Simulation summary

Compound & Space group & Case & Functional & Remark & Result & expt. \\
\hline
MoTa & Cmmm & - & PBE & - & DOS within ~0.2 eV of E_F 0.720 states/eV per atom; mean carrier speed at the Fermi energy 6.537 10⁵ m/s & - \\
tetrataenite (FeNi) & - & under uniaxial strain of -0.75% in the [001] direction & LAK & - & DOS within ~0.2 eV of E_F 0.611 states/eV per atom; mean carrier speed at the Fermi energy 4.992 10⁵ m/s; spin polarization ratio near the Fermi energy -59.28 %; maximum site-projected spin moment 3.024 μB & unstrained Fe0.5Ni0.5 (alloy, Fm-3m): ordered moment = 2.6 μB (for Fe, neutron diffraction and magnetometry) \\
BC2Ta & P3m1 & with the lattice vectors of BVC2 & PBEsol & - & DOS within ~0.2 eV of E_F 0.353 states/eV per atom & - \\
CoCuInSb & Pmn2_1 & (001) biaxial strain, ε = +1.2% & optB88-vdW & - & DOS within ~0.2 eV of E_F 0.665 states/eV per atom & - \\
PdAu & R-3m & - & r²SCAN & doubtful & DOS within ~0.2 eV of E_F 0.571 states/eV per atom & - \\
MoNbS2Se2 & P3m1 & - & PBE+D3(BJ) & - & DOS within ~0.2 eV of E_F 0.468 states/eV per atom & - \\
Ba2HgGeO5 & Pmm2 & - & r²SCAN & - & DOS within ~0.2 eV of E_F 0.136 states/eV per atom & - \\
MoNaO3 & R-3c & (0001) biaxial strain, ε = -0.5% & PBEsol & - & DOS within ~0.2 eV of E_F 0.217 states/eV per atom & - \\
Ni2InSn & Fm-3m & +1% biaxial strain in the (001) plane & PBE & - & DOS within ~0.2 eV of E_F 0.343 states/eV per atom; mean carrier speed at the Fermi energy 7.633 10⁵ m/s; elastic strain energy 0.953 meV per atom & - \\
CoCu & Cmmm & at 10 GPa & LDA & - & DOS within ~0.2 eV of E_F 0.964 states/eV per atom; mean carrier speed at the Fermi energy 3.364 10⁵ m/s; spin polarization ratio near the Fermi energy -67.12 %; maximum site-projected spin moment 1.590 μB & - \\
NbReS4 & P-6m2 & - & rev-vdW-DF2 & - & DOS within ~0.2 eV of E_F 0.767 states/eV per atom & - \\
LiOsO3 (lithium osmate) & R-3c & (10-10) biaxial strain, ε = +1.5% & PBE & - & DOS within ~0.2 eV of E_F 0.561 states/eV per atom; elastic strain energy 4.143 meV per atom; mean in-plane stress σ_∥ (positive = tensile) 4.064 GPa & - \\
Mo2W & Fmmm & - & PBE & - & DOS within ~0.2 eV of E_F 0.549 states/eV per atom; mean carrier speed at the Fermi energy 7.536 10⁵ m/s & - \\
LaLiP2Pb & Pmmm & -2.25% biaxial strain in (001), no Poisson relaxation & PBE & - & DOS within ~0.2 eV of E_F 0.281 states/eV per atom; mean in-plane stress σ_∥ (positive = tensile) -3.979 GPa & - \\
KYHf2Te6 & Amm2 & - & PBEsol & - & DOS within ~0.2 eV of E_F 0.204 states/eV per atom & - \\
B2MnNiP2 & P1 & with the lattice vectors of MnIrB2P2 & PBE & - & DOS within ~0.2 eV of E_F 0.346 states/eV per atom; spin polarization ratio near the Fermi energy -42.46 %; maximum site-projected spin moment 3.035 μB & - \\
CsCl-type HgLa & - & (001) biaxial strain, ε = +1.5% & PBEsol & - & DOS within ~0.2 eV of E_F 1.369 states/eV per atom; mean carrier speed at the Fermi energy 3.443 10⁵ m/s; elastic strain energy 1.715 meV per atom; mean in-plane stress σ_∥ (positive = tensile) 0.573 GPa & - \\
InAlAsN & Pmm2 & -0.75% biaxial strain in the (001) plane & PBE & doubtful: the k-mesh, or the interpolation on it, may be too coarse & DOS within ~0.2 eV of E_F 0.271 states/eV per atom & - \\
AgCuPdSn & F-43m & - & WC & - & DOS within ~0.2 eV of E_F 0.321 states/eV per atom; mean carrier speed at the Fermi energy 10.34 10⁵ m/s & - \\
B2 CoGa & - & under uniaxial strain of -0.8% in the [111] direction & PBE & - & DOS within ~0.2 eV of E_F 0.621 states/eV per atom; mean carrier speed at the Fermi energy 2.527 10⁵ m/s; elastic strain energy 0.727 meV per atom; stress along the uniaxial loading direction (positive for tension) -2.249 GPa & - \\
CHfMoN & P3m1 & - & TPSS & - & DOS within ~0.2 eV of E_F 0.693 states/eV per atom; mean carrier speed at the Fermi energy 3.116 10⁵ m/s & - \\
GeSi3C4 & Pmm2 & - & r2SCAN+rVV10 & - & DOS within ~0.2 eV of E_F 0.161 states/eV per atom & - \\
LaRu3Si2 & P6/mmm & with the lattice vectors of ThRu3Si2 & rVV10 & - & DOS within ~0.2 eV of E_F 0.907 states/eV per atom & - \\
Ge3Pb & R3m & with the lattice vectors of SnGe3 & revPBE & - & DOS within ~0.2 eV of E_F 0.120 states/eV per atom & - \\